## trigonal AgInRuH₆ (P312, No. 149)
DFT-PBEsol results
remark: without LO-TO splitting
top optical phonon: 1822 cm-1

## orthorhombic SrLaSi₂ (Pmc2₁, No. 26)
hybrid DFT (HSE06) results
calculated band gap: 0.0 eV

## rhombohedral Al₄C₃, ε_[11̄00] = -4.5%, uniaxial
TASK results
calculated band gap: 1.4 eV
measured: unstrained Al4C3 (R-3m): band gap = 3.0 eV (approximate value)

## trigonal HgMg₃SeTe₃ (P3m1, No. 156)
DFT (r2SCAN) results
lowest optical phonon at the zone centre (negative if imaginary): 22.16 cm⁻¹

## tetragonal TiNb₂CN₂ (I4/mmm, No. 139)
DFT (r2SCAN) results
volume: 11 Å³/atom

## tetragonal K₂TaSBr₅ (I4mm, No. 107)
rev-vdW-DF2 results
energy of formation: -1.6 eV/atom

## Ru2Rh4In5Ga (I4mm), +3% uniaxial strain along [110], other dimensions held
DFT (r2SCAN) results
lowest optical phonon at the zone centre (negative if imaginary): 60.74 cm⁻¹

## tetragonal Ca₄BiTe₂Br (I4/mmm, No. 139)
r2SCAN+D4+SOC results
volume: 32 Å³/atom

## tetragonal NaBaSF (P4/nmm, No. 129)
DFT (r2SCAN) results
density: 3.889 g/cm³
mean distance to the nearest neighbour: 2.701 Å
lattice constant a: 4.318 Å
lattice constant c: 9.682 Å
mean distance from the S site to its 4 nearest neighbours: 2.763 Å

## hexagonal Na₃Ba₃AsSb₂ (P6̄2m, No. 189)
DFT (LDA) results
mean electron mass: 0.20 m_e

## tetragonal Ba₄Hf₃SnO₁₂ (P4/mmm, No. 123)
DFT-PBEsol results
remark: without LO-TO splitting
top optical phonon: 733 cm-1

## orthorhombic Mn₂Co₃In (Cmmm, No. 65)
DFT-PBEsol results
lowest optical phonon at the zone centre (negative if imaginary): 99.74 cm⁻¹